Calculated properties

Compound  Space group  System  Theory  Remark  Result
α-Al₂O₃  #167  chlorine–calcium defect pair (ClO–CaAl), charge +1, spin 1/2, about C1 symmetry, nucleus: Al with 6 O at 1.85 to 1.97 Å, 1.87 Å from the atom with the most spin  PBEsol on HSE06 geometries  the sign means little, as η is near 1  ²⁷Al nuclear quadrupole coupling constant (NQCC) -1.46 MHz
w-AlN  -  zirconium–magnesium defect pair (ZrAl–MgAl), charge +1, spin 1/2, about Cs symmetry, nucleus: Al with 4 N at 1.87 to 1.91 Å, 1.91 Å from the atom with the most spin, mean of 2 alike  HSE06  -  ²⁷Al nuclear quadrupole coupling constant (NQCC) 5.97 MHz; asymmetry parameter of the electric-field-gradient (EFG) tensor 0.35; spin-up minus spin-down electron count in the atom's Voronoi cell -0.004 electrons; s-orbital spin population in the atom's PAW sphere -0.003 electrons; l = 1 component of the spin population in the atom's PAW sphere -0.005 electrons; atomic d spin population ρd (PAW sphere) 0.004 electrons